Mo3Ti5 [P4/mmm, tetragonal], -2.25% [001] uniaxial strain, lateral dimensions fixed by HSE06 => theoretical VBM–CBM gap 0.00 eV; vs experimental value: unstrained Ti0.625Mo0.375 (alloy, bcc, Im-3m): band gap 0 eV (a metal, no gap)
Al2Pt2LaLi [P-3m1, trigonal] by PET-MAD-S 1.6 (machine-learned potential) => formation energy -1.04 eV atom⁻¹
Cu7Fe [I4/mmm, tetragonal], in the unit cell of FePd7 by r²SCAN => magnetization M 0.44 μ_B/atom
CaBeO2 [I-42d, tetragonal] by PBEsol => mean atomic volume 10.1 Å^3/atom
TiSnSSe3 [Cm] by r²SCAN => density of electronic states g(E) within roughly 0.2 eV on either side of the Fermi level 0.243 states/eV per atom
Au2Ga2C3 [R3m] by AM05 => density of electronic states g(E) within roughly 0.2 eV on either side of the Fermi level 0.406 states/eV per atom
Ba3As2O8 [R-3m, rhombohedral] by rSCAN => CBM effective mass 0.43 m₀
TlF (thallium fluoride) [Fm-3m, cubic] by SCAN => CBM effective mass 0.28 m₀
FeNi8Au2 [C2/m] by PBEsol => ⟨d⟩ from the Au site to its 12 NNs 2.626 angstrom
PdRh5Fe2 [I4/mmm, tetragonal] by PBEsol => density of electronic states g(E) within roughly 0.4 eV on either side of the Fermi level 1.154 states/eV per atom, maximum site-projected spin moment 2.845 Bohr magnetons
In2ZnTa [P4/mmm, tetragonal] by r²SCAN => crystal density 10.55 g/cm^3, avg. NN distance rNN 2.979 angstrom, unit cell dimension a 4.221 angstrom, c-axis lattice parameter 4.205 angstrom, ⟨d⟩ from the In site to its 12 NNs 2.981 angstrom
CrPtPdNi [P2/m] by MACE-MPA-0 (machine-learned potential) (remark: not the ground state) => G_VRH 74.11 GPa, Young's modulus E in the Hill approximation 194.0 GPa, ν (Hill average) 0.309, vL (polycrystal) 4.700 km/s, aggregate shear-wave velocity VS 2.472 km/s, Debye temperature from elastic wave velocities 340.6 K